DFT results

tetragonal tin copper oxide (SnCuO2) (space group P4mm, #99), at p = 4 GPa / PBE+D3 / calculated band gap 0.00 eV
monoclinic Rb2GeSe3 (space group C2/m, #12) / PBE0@PBE / calculated band gap 3.13 eV